Simulation summary

Mn2SrBaO5 in Pbam by r2SCAN+U → magnetic moment per atom 0.00 μB per atom
AgFeS2 in I-42d by r²SCAN → largest site-resolved magnetic moment 3.39 μ_B, net magnetization 0.00 T, FM stabilisation energy against the most favourable competing order -484 meV per magnetic atom
Hg10GeTcSe4S8 in P1 by r2SCAN+rVV10 → crystallographic density D_x 7.39 g/cm³, energy relative to competing phases 195 meV per atom, cohesive energy E_c 2.34 eV/atom
Hf2Pb2N in P-3m1, (0001) surface by r²SCAN → vacuum work function 4.43 eV
Ti3MoN4 in Cmmm, (021) surface by r²SCAN → vacuum work function 2.97 eV
NiZnNa2O4 in P2/m by r²SCAN (remark: the magnetic order is undecided) → largest site-resolved magnetic moment 0.07 μ_B, net magnetization 0.01 T, FM stabilisation energy against the most favourable competing order 1 meV per magnetic atom
Nb4SiSb4 in I4/m by DFT-LDA → formation energy from the elements -0.25 eV/atom
TiThO4 in I41/amd by r²SCAN → magnetic moment per atom 0.00 μB per atom
Pd4Si in Cmmm by r²SCAN → magnetic moment per atom 0.00 μB per atom
BaSiSe3 in Pnma, (001) surface by r²SCAN → ionisation energy 5.11 eV
BeZn2CdTe4 in Pmn21 by r2SCAN+rVV10 → formation energy from the elements -0.50 eV/atom
Be4GeSi3N8 in P1 by r²SCAN → average volume per atom 8.5 Å3/atom
Hf2LuB6 in R-3m by r²SCAN → crystallographic density D_x 10.77 g/cm³, energy relative to competing phases 6 meV per atom, cohesive energy E_c 7.00 eV/atom, density of states at the Fermi energy 0.16 per eV per atom
(1 1 0)-oriented ZrThSb surface in P4/nmm by r²SCAN → E_surf 1.41 J/m^2
FeRh2Cu in Fm-3m by r²SCAN → modulus of rigidity 74 GPa, Young's modulus E 200 GPa
Be7Ge8SiP16 in P-4 by r2SCANh → formation energy from the elements -0.26 eV/atom
TiMgCu2O4 in P2/c by r²SCAN → average volume per atom 11.3 Å3/atom
(1 0 1)-oriented Al2Cd2Te5 surface in C2 by HSE06, as a correction to r2SCAN+rVV10 → HSE06 ionization potential of the most stable surface 5.85 eV, E_vac − E_C (HSE06) 3.42 eV
Y2Ca3Si3O12 in Ia-3d by r²SCAN → crystallographic density D_x 3.86 g/cm³, energy relative to competing phases 19 meV per atom, cohesive energy E_c 6.56 eV/atom
Hf2Rb2O5 in C2/m by r²SCAN → formation energy from the elements -3.02 eV/atom
(1 1 2)-oriented AlRe4V3 surface in I4/mmm by r²SCAN → E_surf 3.40 J/m^2
LiAsN2 in I-42d by HSE → theoretical bandgap 5.08 eV
Al13Tb4 in Im-3m by r²SCAN → modulus of rigidity 40 GPa, Young's modulus E 103 GPa
Ca4ZnO5 in I4 by r2SCANh, of the electrons alone, at long wavelengths → RI 1.898, linear birefringence 0.012
Pt6Si2As in I4/mmm by r²SCAN → theoretical bandgap 0.00 eV
MgZnO2 in P3m1 by HSE → formation energy from the elements -2.13 eV/atom
Gd2MgZrO6 in Ibca by HSE → theoretical min. direct gap 5.17 eV, crystallographic density D_x 6.31 g/cm³, energy relative to competing phases 105 meV per atom
A15 Mo3Ge by r²SCAN → bulk modulus 253 GPa
Sc4C2SbHF in R3m by r²SCAN → magnetic moment per atom 0.00 μB per atom
Hg5Os3Re2Ti6 in Pmmm by r2SCAN+rVV10 → average volume per atom 17.8 Å3/atom
Ag14AuIn7Ga6O28 in P-1 by r2SCANh → formation energy from the elements -1.19 eV/atom
GaNb2N in Cmcm by r²SCAN → formation energy from the elements -0.78 eV/atom